DFT results

3-atom Ag cluster on a single sheet of h-BN, lowest-energy structure found, unreacted with the surface by DFT (PBEsol) (remark: the same calculation in r2SCAN+rVV10 missed its lab check) => average adatom–adatom binding energy per atom of the cluster, isolated-adatom reference (positive = attractive) 1.07 eV, E<sub>detach</sub> (one atom to an isolated adatom) 1.10 eV, per-atom energy with the bulk metal as zero 1.89 eV, binding energy per atom relative to free atoms (positive = bound) 1.20 eV
a 2-atom Au cluster on bare β-Si3N4(0001), lowest form found, unreacted with the surface by rev-vdW-DF2 (remark: the same calculation in r2SCAN+rVV10 missed its lab check; the surface is metastable, as it has a lower form; the flat form isn't level) => average adatom–adatom binding energy per atom of the cluster, isolated-adatom reference (positive = attractive) 0.50 eV, E<sub>detach</sub> (one atom to an isolated adatom) 1.00 eV, per-atom energy with the bulk metal as zero 0.40 eV, binding energy per atom relative to free atoms (positive = bound) 2.97 eV
supported Ru_6 cluster on a graphene sheet, lowest-energy structure found, unreacted with the surface by r2SCAN+rVV10 (remark: this method missed its lab check) => average adatom–adatom binding energy per atom of the cluster, isolated-adatom reference (positive = attractive) 2.23 eV, E<sub>detach</sub> (one atom to an isolated adatom) 3.37 eV, per-atom energy with the bulk metal as zero 3.04 eV, binding energy per atom relative to free atoms (positive = bound) 3.63 eV, dissociation energy into adsorbed 4-atom and 2-atom clusters 4.80 eV, dissociation energy into adsorbed 3-atom and 3-atom clusters 5.44 eV
a 6-atom Rh cluster on bare monoclinic HfO2(-111), lowest form found, unreacted with the surface by r2SCAN+rVV10 (remark: this method missed its lab check; rests on an intact structure that is metastable against reacting with the surface) => average adatom–adatom binding energy per atom of the cluster, isolated-adatom reference (positive = attractive) 1.22 eV, E<sub>detach</sub> (one atom to an isolated adatom) 1.31 eV
a 5-atom Ag cluster on Al(111), lowest form found, unreacted with the surface by DFT (PBEsol) (remark: the same calculation in r2SCAN+rVV10 missed its lab check) => average adatom–adatom binding energy per atom of the cluster, isolated-adatom reference (positive = attractive) 0.33 eV, E<sub>detach</sub> (one atom to an isolated adatom) 0.51 eV, per-atom energy with the bulk metal as zero 0.25 eV, binding energy per atom relative to free atoms (positive = bound) 2.84 eV, dissociation energy into adsorbed 3-atom and 2-atom clusters 0.60 eV
a 2-atom Sn cluster on bare Si(100), with buckled dimers (p(2×2)), lowest form found, unreacted with the surface by r2SCAN+rVV10 (remark: this method missed its lab check; may include a change of the surface itself) => average adatom–adatom binding energy per atom of the cluster, isolated-adatom reference (positive = attractive) 0.29 eV, E<sub>detach</sub> (one atom to an isolated adatom) 0.58 eV
a 5-atom Al cluster on Cu(111), lowest form found, unreacted with the surface by RPBE (remark: the same calculation in r2SCAN+rVV10 missed its lab check; a larger cell may hold a lower, longer shape) => average adatom–adatom binding energy per atom of the cluster, isolated-adatom reference (positive = attractive) 0.43 eV, E<sub>detach</sub> (one atom to an isolated adatom) 0.82 eV, per-atom energy with the bulk metal as zero 0.09 eV, binding energy per atom relative to free atoms (positive = bound) 3.07 eV, dissociation energy into adsorbed 3-atom and 2-atom clusters 1.04 eV
Cu2 cluster on Mo(110), lowest-energy structure found, unreacted with the surface by RPBE (remark: the same calculation in r2SCAN+rVV10 missed its lab check) => average adatom–adatom binding energy per atom of the cluster, isolated-adatom reference (positive = attractive) 0.08 eV, E<sub>detach</sub> (one atom to an isolated adatom) 0.16 eV, per-atom energy with the bulk metal as zero 0.01 eV, binding energy per atom relative to free atoms (positive = bound) 3.03 eV
Mo5 cluster on W(110), lowest-energy structure found, unreacted with the surface by r2SCAN+rVV10 (remark: this method missed its lab check) => average adatom–adatom binding energy per atom of the cluster, isolated-adatom reference (positive = attractive) 0.27 eV, E<sub>detach</sub> (one atom to an isolated adatom) 0.24 eV, per-atom energy with the bulk metal as zero 0.47 eV, binding energy per atom relative to free atoms (positive = bound) 5.51 eV, dissociation energy into adsorbed 3-atom and 2-atom clusters 0.76 eV
adsorbed platinum cluster of 4 atoms on clean TiN(100), lowest-energy structure found, unreacted with the surface by RPBE (remark: the same calculation in r2SCAN+rVV10 missed its lab check; a larger cell may hold a lower, longer shape) => average adatom–adatom binding energy per atom of the cluster, isolated-adatom reference (positive = attractive) 0.53 eV, E<sub>detach</sub> (one atom to an isolated adatom) 0.61 eV, per-atom energy with the bulk metal as zero 0.86 eV, binding energy per atom relative to free atoms (positive = bound) 3.97 eV, dissociation energy into adsorbed 2-atom and 2-atom clusters 1.24 eV
adsorbed gold cluster of 6 atoms on clean ZrN(100), lowest-energy structure found, unreacted with the surface by DFT (PBEsol) (remark: the same calculation in r2SCAN+rVV10 missed its lab check; a larger cell may hold a lower, longer shape) => average adatom–adatom binding energy per atom of the cluster, isolated-adatom reference (positive = attractive) 0.15 eV, E<sub>detach</sub> (one atom to an isolated adatom) 0.18 eV, per-atom energy with the bulk metal as zero 0.35 eV, binding energy per atom relative to free atoms (positive = bound) 3.38 eV, dissociation energy into adsorbed 4-atom and 2-atom clusters 0.48 eV, dissociation energy into adsorbed 3-atom and 3-atom clusters 0.61 eV
Au2 cluster on Ta(110), lowest-energy structure found, unreacted with the surface by RPBE (remark: the same calculation in r2SCAN+rVV10 missed its lab check) => average adatom–adatom binding energy per atom of the cluster, isolated-adatom reference (positive = attractive) -0.07 eV, E<sub>detach</sub> (one atom to an isolated adatom) -0.14 eV, per-atom energy with the bulk metal as zero -1.15 eV, binding energy per atom relative to free atoms (positive = bound) 3.61 eV